{"compound": "gaseous Ti(NHMe)4⁻", "system": "doublet, anion of: tetrakis(methylamido)titanium", "method": "ωB97X-D3(BJ)", "net Hirshfeld charge on the Ti atom [e]": 0.39, "Hirshfeld charge on each methylamido ligand [e]": -0.35, "Hirshfeld atomic spin population of titanium": 0.88, "Hirshfeld spin population on each methylamido ligand": 0.03}
{"compound": "gaseous TiMeCl⁻", "system": "doublet, anion of: chloro(methyl)titanium", "method": "ωB97X-D3(BJ)", "remark": "a ground state's spin is unsure", "net Hirshfeld charge on the Ti atom [e]": -0.18, "Hirshfeld partial charge on the methyl (Me) ligand [e]": -0.41, "net Hirshfeld charge on the Cl atom [e]": -0.41, "Hirshfeld atomic spin population of titanium": 1.02, "Hirshfeld spin on the Me ligand": -0.02, "Hirshfeld atomic spin population of chlorine": 0.00}